First-principles data

ordered In0.2Ga0.8P (#160), uniaxial [0001] strain of +2% / PBEsol (remark: doubtful) / static permittivity 13.4